First-principles data

La4CuAl3 (space group P4/mmm, tetragonal) by DFT-r2SCAN => interband part of Im ε(ω) at a photon energy of 3 eV 10, interband part of Im ε(ω) at a photon energy of 5 eV 5.8
La2Ni4Al5 (space group Fmmm, orthorhombic) by DFT-r2SCAN => interband part of Im ε(ω) at a photon energy of 0.5 eV 77, interband part of Im ε(ω) at a photon energy of 0.75 eV 39, interband part of Im ε(ω) at a photon energy of 1 eV 24, interband part of Im ε(ω) at a photon energy of 1.25 eV 21, interband part of Im ε(ω) at a photon energy of 1.5 eV 19, interband part of Im ε(ω) at a photon energy of 2 eV 20
ScMgZn3 (space group Cmcm, orthorhombic) by DFT-r2SCAN => interband part of Im ε(ω) at a photon energy of 3 eV 13, interband part of Im ε(ω) at a photon energy of 5 eV 6.5
Tm6Cu16Al7 (space group Fm-3m, cubic) by DFT-r2SCAN => interband part of Im ε(ω) at a photon energy of 3 eV 9.8, interband part of Im ε(ω) at a photon energy of 5 eV 7.2